Computed values

At the r²SCAN level, CaTi2Ir2 in I4/mmm shows a net spin moment of 0.00 μB per atom. According to r²SCAN, Hg2CdZnS4 in I-42m has a formation energy from the elements of -0.55 eV per atom. At the r²SCAN+rVV10 level, La8P4S3 in R-3m shows an atomic volume of 28.1 Å³/atom. According to a learned potential (on structures that it relaxed and DFT didn't), chalcopyrite ZnSnP2 in I-42d (ion: Zn, by: interstitial, directions: 1) has a ML-potential diffusion barrier for interstitial zinc along the most favourable path of 0.46 eV. At the r²SCAN level, Y3Zn4Al7 in C2/m shows a calculated electronic band gap of 0.00 eV. According to HSEsol, K8Ag8Bi7InCl40 in P-1 has a formation energy from the elements of -1.22 eV per atom. According to the study of doping limits (r²SCAN+rVV10, against HSE06's band edges), hexagonal ZnTe in P6_3mc has an E_CBM − E_pin for n-type doping of 0.57 eV and a p-type doping limit relative to the valence band maximum of -0.78 eV. According to r²SCAN, a (001)-oriented surface of Ta5MnRu6 in Immm (remark: on the TaMnRu2 side of (001), with the saddle 0.80 eV below the gas) has a dissociative adsorption barrier of gas-phase H2O (r2SCAN) of 0.00 eV. According to rev-vdW-DF2, tetradymite-type Sb2Te2Se has a ρ of 6.19 g cm⁻³ and a decomposition energy (negative if stable) of -10 meV atom⁻¹. According to the study of adsorption in the RPA (on RPBE's orbitals and r²SCAN's structures), a (01-12)-oriented surface of B6As in R-3m (sites: 1) has an E_ads(O) from the RPA of 0.45 eV, an E_ads(S) from the RPA of -1.51 eV and a ΔΔE_ads(O − S) at the RPA level of 1.96 eV. At the r²SCAN level, Nb6IrAu in Pm-3 shows an adsorption energy E_ads of H at the r2SCAN level of -0.901 eV. According to r²SCAN, MnRh6Zn5 in Cmmm has a formation energy from the elements of -0.44 eV per atom. At the r²SCAN+U level, Cr8Mo7SbF48 in R-3 shows a formation energy from the elements of -2.89 eV per atom. According to r²SCAN, Ru2Ir2PtB5 in Imm2 has a net spin moment of 0.00 μB per atom. At the r²SCAN+rVV10 level, TlGaS in P31m shows a calculated electronic band gap of 0.00 eV. At the r²SCAN level, UNiOs2 in P4/mmm shows a ρ of 18.41 g cm⁻³, a decomposition energy (negative if stable) of 13 meV atom⁻¹, an E_coh of 6.78 eV per atom and a DOS at E_F of 0.67 per eV per atom.